Simulation summary

r2SCAN gives In$_{2}$Sc$_{3}$LuF$_{14}$ in #44 a volume of 15 Å³/atom.
r2SCAN predicts that Al$_{6}$NP$_{4}$As in #156 has a formation energy of -0.7 eV/atom.
LDA predicts that CoMn$_{3}$Ta$_{2}$ in #166 has a density of states within about 0.2 eV of the Fermi level of 1.075 states/eV per atom.
r2SCAN predicts that PbCdSeTe in #129 has a median energy of the optical transitions of 2.631 eV.
r2SCAN gives W4CoGaS8 in F-43m (on the lattice of Cr4CoGaS8) a density of states within about 0.4 eV of the Fermi level of 0.513 states/eV per atom.
r2SCAN gives Ni$_{2}$Ag$_{2}$W in #12 ((001)-plane biaxial strain: -3%) a density of states within about 0.2 eV of the Fermi level of 0.424 states/eV per atom.
RS-DDH gives C$_{4}$H$_{5}$N$_{3}$O$_{5}$ in #2 a theoretical band gap of 4.9 eV.
HSE06 predicts that CrTiHf$_{2}$N$_{4}$ in #25 has a theoretical band gap of 0.0 eV.